With DD-PBE0 on HSE06 geometries, we obtain for the complex formed by a substitutional Y impurity at the Hf site and a substitutional N impurity at the O site (YHf–NO) in monoclinic hafnium oxide (space group P21/c, monoclinic) (charge state -1, total spin 1/2, O site with CN = 4 (avg. O–Hf 2.20 Å), point group ≈ C1) (remark: this charge is never the stable one) a net spin on all the Hf atoms of -0.01 electrons, a net spin on all the N atoms of 0.81 electrons, a net spin on all the O atoms of 0.17 electrons and a net spin on all the Y atoms of 0.03 electrons.